Simulation summary

HSE06 on r2SCAN geometries gives an O atom (neighbours In at 2.04 Å (which has 3 O), In at 2.07 Å (6 O), In at 2.17 Å (6 O); 4.67 Å from the defect) at an O vacancy holding one H (charge 0; as H on metal; the missing O was bonded to 4 In; nearest metals In at 1.8 Å, In at 2.4 Å, In at 2.7 Å, In at 2.7 Å and Zn at 3.4 Å) in indium zinc oxide (amorphous, 5 In per 1 Zn) (remark: not checked against measurements; a learned potential made the glass; it may ionize in a larger cell; this form is never the stable one in HSE06) a ¹⁷O a_iso of -33.3 MHz, a principal ¹⁷O HFCC (smallest in magnitude) of -20.9 MHz, a ¹⁷O hyperfine tensor eigenvalue of second-largest magnitude of -21.1 MHz and a largest-magnitude principal value of the ¹⁷O hyperfine tensor of -58.1 MHz. HSE06 on r2SCAN geometries gives an O atom (neighbours In at 2.16 Å (which has 3 O), In at 2.20 Å (5 O), In at 2.21 Å (6 O), In at 2.44 Å (5 O); 2.79 Å from the defect) at an O vacancy with one H 3.3 Å away (charge 0; as H on metal; the missing O was bonded to 1 In and 2 Zn; the metals nearest to the vacant site are In at 2.0 Å, In at 2.0 Å, In at 2.6 Å, In at 2.7 Å and In at 3.8 Å) in indium zinc oxide (amorphous, 2 In per 1 Zn) (remark: not checked against measurements; a learned potential made the glass; it may ionize in a larger cell; this form is never the stable one in HSE06) a ¹⁷O a_iso of -43.4 MHz, a principal ¹⁷O HFCC (smallest in magnitude) of -33.0 MHz, a ¹⁷O hyperfine tensor eigenvalue of second-largest magnitude of -33.5 MHz and a largest-magnitude principal value of the ¹⁷O hyperfine tensor of -63.8 MHz. HSE06 on r2SCAN geometries predicts that an O atom (neighbours Zn at 2.03 Å (which has 5 O), In at 2.09 Å (4 O), Zn at 2.20 Å (5 O), In at 2.21 Å (6 O); 3.37 Å from the defect) at an O vacancy holding one H (charge 0; as H on metal; the missing O was bonded to 1 In, 1 Ga and 2 Zn; nearest metals Ga at 1.8 Å, Zn at 1.9 Å, Zn at 2.2 Å, In at 2.4 Å and Zn at 3.4 Å) in amorphous InGaZnO4 (cooled at 270 K/ps) (remark: not checked against measurements; a learned potential made the glass; it may ionize in a larger cell; this form is never the stable one in HSE06) has a ¹⁷O a_iso of -36.1 MHz, a principal ¹⁷O HFCC (smallest in magnitude) of -26.4 MHz, a ¹⁷O hyperfine tensor eigenvalue of second-largest magnitude of -26.6 MHz and a largest-magnitude principal value of the ¹⁷O hyperfine tensor of -55.3 MHz. r2SCAN meta-GGA predicts that an O atom (neighbours Ga at 1.88 Å (which has 4 O), Ga at 1.91 Å (3 O), Ga at 1.95 Å (4 O); 2.7 Å from the defect) at an O vacancy holding one H (charge 0; as H on metal; the missing O was bonded to 3 Ga; nearest metals Ga at 1.9 Å, Ga at 2.1 Å, Ga at 2.1 Å, Ga at 3.1 Å and Ga at 3.6 Å) in amorphous form of Ga2O3 (remark: not checked against measurements; a learned potential made the glass; this form is never the stable one in HSE06) has a ¹⁷O a_iso of -128 MHz, a principal ¹⁷O HFCC (smallest in magnitude) of -120 MHz, a ¹⁷O hyperfine tensor eigenvalue of second-largest magnitude of -121 MHz and a largest-magnitude principal value of the ¹⁷O hyperfine tensor of -144 MHz. r2SCAN meta-GGA gives an O atom (neighbours Ga at 1.91 Å (which has 4 O), In at 2.05 Å (4 O), In at 2.19 Å (5 O); 3.4 Å from the defect) at an O vacancy with one H 3.4 Å away (charge 0; as H on metal; the missing O was bonded to 3 In and 1 Ga; the metals nearest to the vacant site are In at 1.6 Å, Ga at 2.2 Å, In at 2.3 Å, In at 3.3 Å and Ga at 3.6 Å) in indium gallium oxide (amorphous, 1 In per 1 Ga) (remark: not checked against measurements; a learned potential made the glass; this form is never the stable one in HSE06) a ¹⁷O a_iso of -37.1 MHz, a principal ¹⁷O HFCC (smallest in magnitude) of -25.3 MHz, a ¹⁷O hyperfine tensor eigenvalue of second-largest magnitude of -25.6 MHz and a largest-magnitude principal value of the ¹⁷O hyperfine tensor of -60.6 MHz. LAK on r2SCAN geometries gives an O atom (neighbours Ga at 1.82 Å (which has 3 O), Zn at 1.96 Å (4 O), In at 2.02 Å (4 O); 2.8 Å from the defect) at an O vacancy with one H 2.2 Å away (charge 0; as H on metal; the missing O was bonded to 2 Ga and 1 Zn; the metals nearest to the vacant site are Ga at 1.9 Å, Zn at 2.5 Å, Ga at 2.7 Å, Zn at 3.1 Å and Zn at 3.2 Å) in amorphous In-Ga-Zn oxide (In:Ga:Zn = 1:1:2) (remark: not checked against measurements; a learned potential made the glass; this form is never the stable one in HSE06) a ¹⁷O a_iso of -45.3 MHz, a principal ¹⁷O HFCC (smallest in magnitude) of -34.6 MHz, a ¹⁷O hyperfine tensor eigenvalue of second-largest magnitude of -35.5 MHz and a largest-magnitude principal value of the ¹⁷O hyperfine tensor of -65.9 MHz. r2SCAN meta-GGA gives an O atom (neighbours Ga at 1.85 Å (which has 4 O), Ga at 1.85 Å (5 O), In at 2.12 Å (3 O); 4.66 Å from the defect) at an O vacancy holding one H (charge 0; as H on metal; the missing O was bonded to 1 In and 2 Ga; nearest metals Ga at 1.8 Å, Ga at 2.0 Å, In at 2.5 Å, In at 2.6 Å and Ga at 3.5 Å) in amorphous In-Ga-Zn oxide (In:Ga:Zn = 2:3:1) (remark: not checked against measurements; a learned potential made the glass; it may ionize in a larger cell; this form is never the stable one in HSE06) a ¹⁷O a_iso of -82.0 MHz, a principal ¹⁷O HFCC (smallest in magnitude) of -74.0 MHz, a ¹⁷O hyperfine tensor eigenvalue of second-largest magnitude of -74.0 MHz and a largest-magnitude principal value of the ¹⁷O hyperfine tensor of -97.0 MHz. HSE06 on r2SCAN geometries gives an O atom (neighbours Ga at 1.84 Å (which has 4 O), Ga at 1.88 Å (3 O), Ga at 1.92 Å (4 O); 3.19 Å from the defect) at an O vacancy holding one H (charge 0; as H on metal; the missing O was bonded to 1 Ga and 2 Zn; nearest metals Zn at 1.2 Å, Ga at 1.7 Å, Zn at 2.5 Å, Zn at 3.3 Å and Ga at 3.4 Å) in gallium zinc oxide (amorphous, 1 Ga per 2 Zn) (remark: not checked against measurements; a learned potential made the glass; it may ionize in a larger cell; this form is never the stable one in HSE06) a ¹⁷O a_iso of -33.8 MHz, a principal ¹⁷O HFCC (smallest in magnitude) of -25.9 MHz, a ¹⁷O hyperfine tensor eigenvalue of second-largest magnitude of -26.3 MHz and a largest-magnitude principal value of the ¹⁷O hyperfine tensor of -49.4 MHz. LAK on r2SCAN geometries gives an O atom (neighbours Ga at 1.84 Å (which has 3 O), Ga at 1.86 Å (4 O), Zn at 2.02 Å (4 O); 2.68 Å from the defect) at an O vacancy holding one H (charge 0; as H on metal; the missing O was bonded to 2 Ga and 2 Zn; nearest metals Ga at 1.8 Å, Zn at 1.8 Å, Zn at 2.5 Å, Ga at 2.6 Å and Zn at 3.3 Å) in In-Ga-Zn oxide (amorphous, 1:1:4 metal atomic ratio) (remark: not checked against measurements; a learned potential made the glass; it may ionize in a larger cell; this form is never the stable one in HSE06) a ¹⁷O a_iso of -58.1 MHz, a principal ¹⁷O HFCC (smallest in magnitude) of -45.0 MHz, a ¹⁷O hyperfine tensor eigenvalue of second-largest magnitude of -45.4 MHz and a largest-magnitude principal value of the ¹⁷O hyperfine tensor of -83.9 MHz. LAK on r2SCAN geometries predicts that an O atom (neighbours Ga at 1.82 Å (which has 3 O), Zn at 2.06 Å (5 O), In at 2.10 Å (5 O); 3.1 Å from the defect) at an O vacancy holding one H (charge 0; as H on metal; the missing O was bonded to 1 In, 2 Ga and 1 Zn; nearest metals Zn at 1.7 Å, Ga at 1.9 Å, Ga at 2.3 Å, In at 2.7 Å and Ga at 3.2 Å) in In-Ga-Zn oxide (amorphous, 1:3:6 metal atomic ratio) (remark: not checked against measurements; a learned potential made the glass; it may ionize in a larger cell; this form is never the stable one in HSE06) has a ¹⁷O a_iso of -70.8 MHz, a principal ¹⁷O HFCC (smallest in magnitude) of -60.9 MHz, a ¹⁷O hyperfine tensor eigenvalue of second-largest magnitude of -61.2 MHz and a largest-magnitude principal value of the ¹⁷O hyperfine tensor of -90.3 MHz. LAK on r2SCAN geometries gives an O atom (neighbours Ga at 1.86 Å (which has 3 O), Ga at 1.99 Å (6 O), In at 2.11 Å (6 O), In at 2.57 Å (5 O); 2.87 Å from the defect) at an O vacancy with one H 2.0 Å away (charge 0; as H on metal; the missing O was bonded to 2 Ga and 1 Zn; the metals nearest to the vacant site are Ga at 1.6 Å, Zn at 2.1 Å, Ga at 2.3 Å, Ga at 3.1 Å and Zn at 3.1 Å) in amorphous In-Ga-Zn oxide (In:Ga:Zn = 1:2:1) (remark: not checked against measurements; a learned potential made the glass; this form is never the stable one in HSE06) a ¹⁷O a_iso of -41.8 MHz, a principal ¹⁷O HFCC (smallest in magnitude) of -30.2 MHz, a ¹⁷O hyperfine tensor eigenvalue of second-largest magnitude of -30.8 MHz and a largest-magnitude principal value of the ¹⁷O hyperfine tensor of -64.4 MHz. r2SCAN meta-GGA predicts that an O atom (neighbours Ga at 1.84 Å (which has 4 O), In at 2.13 Å (4 O), In at 2.19 Å (6 O); 3.82 Å from the defect) at an O vacancy holding one H (charge 0; as H on metal; the missing O was bonded to 2 In and 1 Zn; nearest metals Zn at 1.8 Å, In at 2.2 Å, In at 2.3 Å, Zn at 2.9 Å and Ga at 3.5 Å) in amorphous In-Ga-Zn oxide (In:Ga:Zn = 2:1:2) (remark: not checked against measurements; a learned potential made the glass; it may ionize in a larger cell; this form is never the stable one in HSE06) has a ¹⁷O a_iso of -89.0 MHz, a principal ¹⁷O HFCC (smallest in magnitude) of -78.0 MHz, a ¹⁷O hyperfine tensor eigenvalue of second-largest magnitude of -78.0 MHz and a largest-magnitude principal value of the ¹⁷O hyperfine tensor of -111 MHz. LAK on r2SCAN geometries gives an O atom (neighbours Zn at 1.94 Å (which has 3 O), Zn at 1.95 Å (4 O), Zn at 1.98 Å (4 O), Zn at 2.02 Å (4 O); 2.9 Å from the defect) at an O vacancy holding one H (charge 0; as H on metal; the missing O was bonded to 1 Ga and 2 Zn; nearest metals Ga at 1.6 Å, Zn at 1.9 Å, Zn at 1.9 Å, Zn at 2.9 Å and Ga at 3.2 Å) in gallium zinc oxide (amorphous, 1 Ga per 5 Zn) (remark: not checked against measurements; a learned potential made the glass; it may ionize in a larger cell; this form is never the stable one in HSE06) a ¹⁷O a_iso of -58.4 MHz, a principal ¹⁷O HFCC (smallest in magnitude) of -47.8 MHz, a ¹⁷O hyperfine tensor eigenvalue of second-largest magnitude of -47.9 MHz and a largest-magnitude principal value of the ¹⁷O hyperfine tensor of -79.5 MHz. HSE06 on r2SCAN geometries predicts that an O atom (neighbours Ga at 1.83 Å (which has 3 O), In at 2.11 Å (6 O), In at 2.14 Å (4 O); 2.7 Å from the defect) at an O vacancy with one H 3.5 Å away (charge 0; as H on metal; the missing O was bonded to 1 In, 1 Ga and 2 Zn; the metals nearest to the vacant site are In at 1.7 Å, In at 2.2 Å, In at 2.3 Å, Zn at 2.9 Å and Ga at 3.4 Å) in In-Ga-Zn oxide (amorphous, 4:2:3 metal atomic ratio) (remark: not checked against measurements; a learned potential made the glass; this form is never the stable one in HSE06) has a ¹⁷O a_iso of -34.6 MHz, a principal ¹⁷O HFCC (smallest in magnitude) of -27.1 MHz, a ¹⁷O hyperfine tensor eigenvalue of second-largest magnitude of -27.3 MHz and a largest-magnitude principal value of the ¹⁷O hyperfine tensor of -49.3 MHz. r2SCAN meta-GGA gives an O atom (neighbours Ga at 1.91 Å (which has 4 O), Ga at 1.94 Å (4 O), Zn at 2.03 Å (4 O), Zn at 2.19 Å (3 O); 3.31 Å from the defect) at an O vacancy holding one H (charge 0; as H on metal; the missing O was bonded to 1 Ga and 3 Zn; nearest metals Zn at 1.7 Å, Zn at 2.0 Å, Ga at 2.2 Å, Zn at 2.7 Å and Zn at 3.0 Å) in gallium zinc oxide (amorphous, 1 Ga per 1 Zn) (remark: not checked against measurements; a learned potential made the glass; it may ionize in a larger cell; this form is never the stable one in HSE06) a ¹⁷O a_iso of -59.3 MHz, a principal ¹⁷O HFCC (smallest in magnitude) of -52.3 MHz, a ¹⁷O hyperfine tensor eigenvalue of second-largest magnitude of -52.4 MHz and a largest-magnitude principal value of the ¹⁷O hyperfine tensor of -73.4 MHz. HSE06 on r2SCAN geometries predicts that an O atom (neighbours Ga at 1.85 Å (which has 4 O), Ga at 1.87 Å (4 O), In at 2.37 Å (5 O); 2.79 Å from the defect) at an O vacancy (charge +1; the missing O was bonded to 1 In and 2 Ga; nearest metals Ga at 1.6 Å, In at 1.8 Å, Ga at 2.6 Å, Ga at 3.3 Å and In at 3.4 Å) in indium gallium oxide (amorphous, 1 In per 2 Ga) (remark: not checked against measurements; a learned potential made the glass; this form is never the stable one in HSE06) has a ¹⁷O a_iso of -69.8 MHz, a principal ¹⁷O HFCC (smallest in magnitude) of -60.2 MHz, a ¹⁷O hyperfine tensor eigenvalue of second-largest magnitude of -60.6 MHz and a largest-magnitude principal value of the ¹⁷O hyperfine tensor of -88.6 MHz. r2SCAN meta-GGA gives an O atom (neighbours Ga at 1.90 Å (which has 3 O), Ga at 1.93 Å (5 O), Zn at 2.12 Å (4 O), Ga at 2.14 Å (5 O); 3.04 Å from the defect) at an O vacancy holding one H (charge 0; as H on metal; the missing O was bonded to 2 Ga and 2 Zn; nearest metals Ga at 1.8 Å, Ga at 2.0 Å, Zn at 2.1 Å, Zn at 2.7 Å and Zn at 2.8 Å) in gallium zinc oxide (amorphous, 2 Ga per 1 Zn) (remark: not checked against measurements; a learned potential made the glass; this form is never the stable one in HSE06) a ¹⁷O a_iso of -85.0 MHz, a principal ¹⁷O HFCC (smallest in magnitude) of -72.0 MHz, a ¹⁷O hyperfine tensor eigenvalue of second-largest magnitude of -72.0 MHz and a largest-magnitude principal value of the ¹⁷O hyperfine tensor of -111 MHz. r2SCAN meta-GGA gives an O atom (neighbours Ga at 1.78 Å (which has 3 O), In at 2.05 Å (5 O), In at 2.14 Å (6 O); 3.09 Å from the defect) at an O vacancy (charge +1; the missing O was bonded to 3 Ga; nearest metals Ga at 1.9 Å, Ga at 2.0 Å, Ga at 2.4 Å, Ga at 2.9 Å and In at 3.7 Å) in indium gallium oxide (amorphous, 1 In per 5 Ga) (remark: not checked against measurements; a learned potential made the glass; this form is never the stable one in HSE06) a ¹⁷O a_iso of -25.9 MHz, a principal ¹⁷O HFCC (smallest in magnitude) of -16.8 MHz, a ¹⁷O hyperfine tensor eigenvalue of second-largest magnitude of -17.2 MHz and a largest-magnitude principal value of the ¹⁷O hyperfine tensor of -43.6 MHz.